First-principles data

| Crystal | Space group | Case | Method | Remark | Ionisation energy [eV] |
|---|---|---|---|---|---|
| Lu4Hf3O12 | P-1 | (110) surface, 7.8 Å film | r2SCAN+D3(BJ)-ATM | - | 6.2 |
| WMoSTe3 | P21/m | sheet, 1 layer | r2SCAN+rVV10 | doubtful | 5.4 |
| tetragonal LaZnPO | P4/nmm, #129 | (101) facet, 7.3 Å film | r2SCAN+D3(BJ) | - | 3.1 |
| Sr4SSe3 | P2/c | (110) surface, 11.0 Å film | vdW-DF3-opt1 | - | 4.9 |